CCSD(T)//PBE0-D3(BJ) predicts that the gas-phase reaction Si(NHEt)(NMe2)3 → Si(NH2)(NMe2)3 + C2H4 (remark: not checked against measurements) has a reaction enthalpy at 298 K of 65.6 kJ mol⁻¹.

ωB97M-V//PBE0-D3(BJ) predicts that the gas-phase reaction WCl5 + H2 → WHCl4 + HCl (remark: not checked against measurements; spin-orbit coupling is treated only roughly) has a reaction enthalpy at 298 K of 73.1 kJ mol⁻¹, a Gibbs free energy change of the reaction at 298 K and 1 bar of 60 kJ mol⁻¹, a Gibbs free energy change of the reaction at 500 K and 1 bar of 51 kJ mol⁻¹ and a Gibbs free energy change of the reaction at 700 K and 1 bar of 43 kJ mol⁻¹.

ωB97M-V//ωB97X-D3(BJ) gives the gas-phase oxygen transfer Ru(tmm)(CO)2 + N2O → RuO(tmm)(CO)2 + N2 (tmm: trimethylenemethane) (remark: this method missed its lab check on transition metals' reaction enthalpies; a species has a lower, rearranged form) an enthalpy of reaction at 298 K of -90.9 kJ mol⁻¹, a reaction Gibbs free energy (T = 100 °C, p = 1 bar) of -94.6 kJ mol⁻¹, a reaction Gibbs free energy (T = 200 °C, p = 1 bar) of -95.8 kJ mol⁻¹, a reaction Gibbs free energy (T = 300 °C, p = 1 bar) of -97.0 kJ mol⁻¹ and a reaction Gibbs free energy (T = 400 °C, p = 1 bar) of -98.4 kJ mol⁻¹.

CCSD(T)//PBE0-D3(BJ) gives the gas-phase reaction AlCpCl2 → AlCl2 + Cp (remark: not checked against measurements) a reaction enthalpy at 298 K of 334.7 kJ mol⁻¹.

PBE0-D3(BJ)//ωB97X-D3(BJ) predicts that the gas-phase oxygen atom transfer reaction WO2Cl2 + CO → WOCl2 + CO2 (remark: the same calculation in ωB97M-V missed its lab check on transition metals' reaction enthalpies; strong spin-orbit coupling is left out) has an enthalpy of reaction at 298 K of 96.3 kJ mol⁻¹.

r²SCAN-D4//ωB97X-D3(BJ) predicts that the reaction of Ga(CH3)3 with HCOOH to form Ga(HCOO)(CH3)2 and CH4 in the gas phase has an enthalpy of reaction at 298 K of -164.0 kJ mol⁻¹.

PW6B95-D3(BJ)//ωB97X-D3(BJ) predicts that the gas-phase reaction Al(CH3CH(CH3)O)(CH3)2 + Si(OOH)(OSiH3)3 → Al(OOSi(OSiH3)3)(CH3)2 + CH3CH(CH3)OH (second reactant: a molecular model of a hydroperoxide; surface modeled: silica) (remark: not checked against measurements; the new group bends back onto the metal, which a surface may not allow) has an enthalpy of reaction at 298 K of -52.7 kJ mol⁻¹.

PBE0-D3(BJ)//ωB97X-D3(BJ) predicts that the gas-phase protolysis Cu(iPr-amd) + HI → CuI + HiPr-amd (HiPr-amd: N,N'-diisopropylacetamidine, iPr-amd: N,N'-diisopropylacetamidinate) (remark: the same calculation in ωB97M-V missed its lab check on transition metals' reaction enthalpies) has an enthalpy of reaction at 298 K of -116.2 kJ mol⁻¹.

r²SCAN-D4//ωB97X-D3(BJ) predicts that Cu(acac)2 + Zn(C2H5)2 → Cu(C2H5)(acac) + Zn(C2H5)(acac) (ligand exchange, gas phase) (acac: acetylacetonate) (remark: not checked against measurements) has an enthalpy of reaction at 298 K of 10.4 kJ mol⁻¹.

CCSD(T)//PBE0-D3(BJ) gives the gas-phase reaction HfCl3(NHiPr) → HfHCl3 + HN=CMe2 (remark: not checked against measurements) a reaction enthalpy at 298 K of 217.6 kJ mol⁻¹.

rev-vdW-DF2//PBE0-D3(BJ) gives the gas-phase reaction SiH3CH3 → CH3 + SiH3 (remark: not checked against measurements) a reaction enthalpy at 298 K of 356.8 kJ mol⁻¹.

PW6B95-D3(BJ)//ωB97X-D3(BJ) predicts that the vapor-phase conversion of GeCl4 and AlI3 into GeCl3I and AlClI2 by exchange of ligands (remark: not checked against measurements) has an enthalpy of reaction at 298 K of -18.4 kJ mol⁻¹.